First-principles data

Q: What does linear response in r2SCAN give for CaZnGe2 (P-3m1) (spin-orbit: if heavy)?
A: The electron-phonon coupling constant λ is 0.40.